First-principles data

SnCd4S3Te2 (R3m, No. 160) was studied in PET-OMat-S (machine-learned potential), where its atomic volume equals 24.7 Å³/atom.